crystal	space group	theory	V/N [Å³ per atom]
Ca2Ni2H3	R-3m	r²SCAN	12
Zr$_2$BSb	P6$_3$/mmc	r2SCAN+rVV10	19
MgTl$_2$SiSe$_4$	Cm	r2SCAN+rVV10	28
Lu3GaZr2F20	P1	r²SCAN	15
SbAsTe3	P3m1	optB86b-vdW	31
BeK$_2$Cl$_4$	I$\bar{4}$2m	r2SCAN+rVV10	26
Pb5Bi2S8	P-3m1	r2SCAN+rVV10	26
NaTlBi2	Fm-3m	r2SCAN+rVV10	29